{"formula": "Mg1 P3 Rh4 Y2", "sg": "C222, orthorhombic", "case": "lutetium-on-yttrium substitution (Lu_Y), 1 out of 6", "xc": "HSE06", "substitution energy [eV]": 0.2}
{"formula": "Al1 Ga4 N3 P2", "sg": "C2, monoclinic", "case": "indium-on-gallium substitution (In_Ga) (4-fold site), 1 out of 12", "xc": "r2SCAN+D3(BJ)", "substitution energy [eV]": 1.0}
{"formula": "Cl1 F2 K1", "sg": "R-3m, rhombohedral", "case": "selenium-on-chlorine substitution (Se_Cl), 1 out of 8", "xc": "HSE06", "remark": "doubtful: it includes the strain energy of another functional's geometry", "substitution energy [eV]": 0.4}
{"formula": "Ga8 Rh1 Sc2", "sg": "Cmmm, orthorhombic", "case": "tantalum-on-scandium substitution (Ta_Sc), 1 out of 6", "xc": "r2SCAN+SOC", "remark": "doubtful: it includes the strain energy of another functional's geometry", "substitution energy [eV]": 2.0}
{"formula": "C1 Hf3 N2", "sg": "P4/mmm, tetragonal", "case": "zirconium-on-hafnium substitution (Zr_Hf) (next to 2 C and 4 N), 1 out of 24", "xc": "SevenNet-l3i5 (machine-learned potential)", "substitution energy [eV]": 0.2}
{"formula": "Al2 Sb1 Zr5", "sg": "Fmmm, orthorhombic", "case": "bismuth-on-antimony substitution (Bi_Sb), 1 out of 4", "xc": "optPBE-vdW", "remark": "doubtful: it includes the strain energy of another functional's geometry", "substitution energy [eV]": 0.8}
{"formula": "ordered In0.375Ga0.625Sb", "sg": "P-4m2, tetragonal", "case": "cadmium-on-indium substitution (Cd_In) (site 2 of 2), 1 out of 6", "xc": "r²SCAN", "remark": "doubtful", "substitution energy [eV]": 0.4}
{"formula": "Ta", "sg": "Im-3m, cubic", "case": "substitutional rhenium dopant (Re_Ta), 1 out of 32", "xc": "PBEsol", "substitution energy [eV]": -0.9}
{"formula": "O7 Sb1 Y3", "sg": "Cmcm, orthorhombic", "case": "bismuth-on-antimony substitution (Bi_Sb), 1 out of 4", "xc": "r2SCAN+rVV10", "substitution energy [eV]": 2.9}
{"formula": "Al1 Si1 Ta4", "sg": "I422, tetragonal", "case": "titanium-on-tantalum substitution (Ti_Ta), 1 out of 16", "xc": "r²SCAN", "substitution energy [eV]": -0.2}
{"formula": "Al1 O4 W1", "sg": "Cmmm, orthorhombic", "case": "potassium-on-tungsten substitution (K_W), 1 out of 4", "xc": "r²SCAN", "substitution energy [eV]": 4.9}
{"formula": "c-BN", "case": "iron-on-boron substitution (Fe_B), 1 out of 27", "xc": "WC", "remark": "doubtful: it includes the strain energy of another functional's geometry", "substitution energy [eV]": 7.8}
{"formula": "Fe1 Hf4 Pt1", "sg": "P4/mcc, tetragonal", "case": "osmium-on-iron substitution (Os_Fe), 1 out of 4", "xc": "TM", "remark": "doubtful: it includes the strain energy of another functional's geometry", "substitution energy [eV]": -0.4}
{"formula": "Si4GeSn3", "sg": "Pmm2", "case": "Ga substituting for Si (site 3 of 3), 1 in 16", "xc": "r²SCAN", "substitution energy [eV]": -0.1}
{"formula": "Ge5 Te1 Y8", "sg": "I-4, tetragonal", "case": "nickel-on-germanium substitution (Ni_Ge) (site 1 of 2), 1 out of 10", "xc": "LDA", "remark": "doubtful: it includes the strain energy of another functional's geometry", "substitution energy [eV]": 1.9}
{"formula": "Bi3 In1 Se6", "sg": "Cm, monoclinic", "case": "titanium-on-bismuth substitution (Ti_Bi) (site 2 of 3), 1 out of 9", "xc": "rVV10", "substitution energy [eV]": -1.2}